First-principles data

monolayer of MoS2, then modified (S replaced by O: 2.9 per nm²), recoil ejection of MoO from the surface, kick along the outward normal to the group MoO as a whole with ligands that it shared with its neighbours, which has 4 Mo-S, 1 Mo-O and 2 O-Mo bonds to the surface and whose Mo lies 1.66 Å below the highest atom, 1.40 nm² cell at 0 K, one trajectory after a recoil of 19.29 eV; r2SCAN molecular dynamics; maximum magnitude of the restoring force acting on the outgoing MoO 12.25 eV/Å; MoO rise at max. force 0.690 Å; outgoing polar angle θ_out of MoO2 at the point of escape 27 degrees; translational kinetic energy of MoO2 parallel to the surface at the moment of escape 0.29 eV; kinetic part of the MoO2 rovibrational energy at escape 1.27 eV; instantaneous kinetic energy of the substrate atoms as the MoO2 breaks clear 1.93 eV